compound	symmetry	system	method	remark	result
ordered Sn0.5Si0.5O2	Cmmm, #65	sheared by +4.5% between the [100] and [010] axes	rigid-ion Morse (force field)	-	E(ε) − E(0) 6.744 meV atom⁻¹; shear component of the stress tensor 4.767 GPa
β-Ga2O3	C2/m	+1% biaxial strain in the (001) plane	MACE-MPA-0 (machine-learned potential)	-	E(ε) − E(0) 2.109 meV atom⁻¹; ⟨σ∥⟩ (tension positive) 3.061 GPa
magnesium germanium nitride	R3m, #160	+0.75% biaxial strain parallel to (0001)	DFT (PBEsol)	-	E(ε) − E(0) 1.357 meV atom⁻¹; ⟨σ∥⟩ (tension positive) 2.476 GPa
In2GaAlAs4	Pm	+3% biaxial strain in the (100) plane, other dimensions held	DFT (PBE)	-	E(ε) − E(0) 18.07 meV atom⁻¹; ⟨σ∥⟩ (tension positive) 3.526 GPa
GeO7Sc2Si	Cm, #8	-3% biaxial strain parallel to (001)	DFT (PBEsol)	doubtful	E(ε) − E(0) 13.50 meV atom⁻¹
yttria	P21/m, #11	-0.75% biaxial strain parallel to (010)	MACE-MPA-0 (machine-learned potential)	-	E(ε) − E(0) 1.614 meV atom⁻¹; ⟨σ∥⟩ (tension positive) -2.468 GPa
Sr2ScNbO6	I4/m	+3% uniaxial strain along [100]	LAK	-	E(ε) − E(0) 7.663 meV atom⁻¹; uniaxial stress (tension positive) 6.314 GPa
O8ScTa2Y	P2, #3	+0.75% [100] uniaxial strain	MACE-MPA-0 (machine-learned potential)	-	E(ε) − E(0) 0.333 meV atom⁻¹; uniaxial stress (tension positive) 1.159 GPa
GeNiPtSi	P21, #4	uniaxially strained by -2.25% along [100], zero transverse strain	PET-OMat-S (machine-learned potential)	-	E(ε) − E(0) 5.057 meV atom⁻¹; uniaxial stress (tension positive) -5.085 GPa
wurtzite gallium(III) phosphide	-	+0.5% [11-20] uniaxial strain	SevenNet-0+D3(BJ) (machine-learned potential)	-	E(ε) − E(0) 0.124 meV atom⁻¹; uniaxial stress (tension positive) 0.393 GPa
C2SiW	P63mc, #186	-2% biaxial strain parallel to (0001)	MACE-MPA-0 (machine-learned potential)	-	E(ε) − E(0) 10.31 meV atom⁻¹; ⟨σ∥⟩ (tension positive) -7.634 GPa
Ba2HfO9SrTi2	Cmmm, #65	-2% biaxial strain parallel to (001)	DFT (PBE)	-	E(ε) − E(0) 12.32 meV atom⁻¹; ⟨σ∥⟩ (tension positive) -7.444 GPa